Simulation summary

[PBEsol] Pd5Ag4 (I4/m): volume = 15 Å³/atom
[PBEsol] SnHg3S4 (I-42m): density = 6.481 g/cm³, mean distance to the nearest neighbour = 2.582 Å